Calculations on S at the Se position (site 3 of 3) in monoclinic Ti5Se8 (space group C2/m, No. 12) (1 of 16 replaced) with SevenNet-l3i5 (machine-learned potential) yield a ΔE_sub of -0.4 eV.
With r2SCAN meta-GGA, we obtain for a substitutional Na impurity in bcc V (1 of 32 replaced) a ΔE_sub of 4.1 eV.